First-principles data

crystal & system & functional & remark & greatest height of the film's O beyond its outermost cations [Å] \\
\hline
shorted FeCAP made of (001)-oriented Pca21 ZrO₂ and (111)-oriented, titanium-terminated TiN electrodes & 8 cation planes thick, rock-salt TiN strained to fit the film, abrupt single-domain model, polarization counted from cubic fluorite, with 1/2 O removed and 1/2 F added for each outermost cation at its top interface, polarized away from the top interface, at the interface that the polarization points away from & r2SCAN+rVV10 & not checked against measurements & 1.76 \\